Calculated properties

According to PET-OMat-S (machine-learned potential), Mn8FeCoPt6 (Fmmm) (remark: not the ground state) has a shear sound speed (polycrystalline) of 2.074 km s⁻¹ and a θ$_D$ from elastic constants of 283.3 K.

According to HSEsol, tetragonal Ca$_2$BiAs (110) (P4/mmm, no. 123) (7.5 Å film) has a density of states within about 0.2 eV of the Fermi energy of 0.468 states/eV per atom.

According to HSE12, the (11-20) surface of Ti2CuAl4 (R3m) (4.2 Å film) has a calculated electronic band gap of 0.00 eV.

At the HSE level, Sb incorporated on the Pb sublattice (Sb$_\text{Pb}$) in a sheet of PbFAt (1 in 8) (remark: doubtful: it includes the strain energy of another functional's geometry) shows a ΔE$_{sub}$ of 2.01 eV.

According to LDA, monoclinic Mg$_4$TeSeCl$_4$ (C2/m, no. 12) (remark: doubtful) has a hole effective mass (harmonic mean over directions) of 0.372 m_e.

At the r²SCAN level, tetragonal Nb$_3$In (110) (P4/mmm, no. 123) (9.6 Å film) (remark: doubtful) shows a density of states within about 0.2 eV of the Fermi energy of 0.919 states/eV per atom.

At the HSE level, triclinic Sn$_2$HgBi$_2$ (001) (P$\bar{1}$, no. 2) (5.7 Å film) (remark: doubtful: it includes the strain energy of another functional's geometry) shows a surface energy per unit area of 0.54 J/m².

At the r²SCAN level, a sheet of MnGeTe3 (R-3) (2 layers) shows a vacuum work function of 5.09 eV.

According to r²SCAN+D3(BJ)-ATM, Zn substituting for V in V (Im-3m) (1 in 32) has a density of states within about 0.4 eV of the Fermi energy of 1.442 states/eV per atom.

According to GGA-PBEsol, orthorhombic PbHg$_4$Se$_5$ (100) (Imm2, no. 44) (8.8 Å film) has an ionization potential of 5.20 eV.

At the PBEsol+D3 level, triclinic Au$_2$SeCl$_2$ (P$\bar{1}$, no. 2) shows a calculated minimum vertical band gap of 0.891 eV.

At the PET-OMat-S (machine-learned potential) level, orthorhombic CsUAuTe$_3$ (Cmcm, no. 63) shows a mean atomic volume of 36.9 Å3/atom.

At the HSE level, orthorhombic CaBi$_2$O$_4$ (Fdd2, no. 43) shows a calculated electronic band gap of 2.10 eV.

At the HISS level, orthorhombic Co$_2$Pt$_2$Cu (110) (Imm2, no. 44) (8.5 Å film) (remark: doubtful: the run may have ended in a false, metastable or unconverged electronic or spin state) shows a net magnetic moment μ of 0.96 μB/atom.

At the LDA level, Na incorporated on the Zn sublattice (Na$_\text{Zn}$) in ilmenite-type zinc metastannate (1 in 8) (remark: doubtful: it includes the strain energy of another functional's geometry) shows a ΔE$_{sub}$ of 1.43 eV.

At the r²SCAN level, Al2PAs (R-3m) shows a mean atomic volume of 17.1 Å3/atom.